Calculated properties

* Fm-3m NdSb(100) on Fm-3m KCl(100), lattice match 2: r2SCAN+rVV10 (remark: this method failed a lab check: work of separation) interfacial work of separation 0.262 J m-2